According to r2SCAN, wurtzite Al0.75Sc0.25N with Zr on 6.25% of the cation sites and compensating vacancies on 2.08% of the cation sites (stress-free, one quasi-random Al32Sc12Zr3N48 cell) (remark: the same calculation in HSE06 missed its lab check) has a calculated energy gap (counting any defect levels) of 2.8 eV.
At the HSE06 on r2SCAN+rVV10 geometries level, the (100) boundary between ferroelectric domains with polarizations 180° apart in tetragonal BaTiO₃ (with a and b clamped to SrTiO3) (remark: not checked against measurements) shows a calculated energy gap (of a single domain, on the supercell's k-mesh) of 3.4 eV, a calculated energy gap (with the walls, on the supercell's k-mesh) of 3.4 eV, a ΔE_VBM relative to a single domain of 0.00 eV and an Ec − Ec(single domain) of -0.01 eV.
At the HSE06 on r2SCAN+rVV10 geometries level, Ga₀.₇₅Sc₀.₂₅N (wurtzite), B content 8.33% of cation sites (zero stress, single Ga₃₂Sc₁₂B₄N₄₈ SQS, homogeneous polarization switching via the nonpolar h-BN-like phase) shows a calculated energy gap (at the transition state) of 2.7 eV.
According to DD-PBE0 on r2SCAN+rVV10 geometries, anatase TiO2 with 1 Hf for Ti in 8 formula units ((001) film at -2% biaxial strain, space group P-4) (remark: not checked against measurements) has a calculated energy gap of 3.8 eV.